Computed values

At the WC level, tungsten triselenide (WSe3) in P6/mmm, hexagonal shows an average DOS within approximately ±0.4 eV of the Fermi level of 0.704 states/eV per atom.
At the r2SCAN+rVV10 level, W3Mo5N8 in P-6m2, hexagonal (pressurized to 8 GPa) shows an average DOS within approximately ±0.4 eV of the Fermi level of 0.352 states/eV per atom.
At the rev-vdW-DF2 level, tellurium (Te) in Pm-3m, cubic (starting from the Pm-3m structure) shows an average DOS within approximately ±0.4 eV of the Fermi level of 0.597 states/eV per atom.
At the PBE level, Fe3CoNi2 in C2/m, monoclinic shows an average DOS within approximately ±0.4 eV of the Fermi level of 0.947 states/eV per atom, a spin polarization P close to the Fermi level of -42.94 % and a maximum site-projected spin moment of 2.650 μ_B.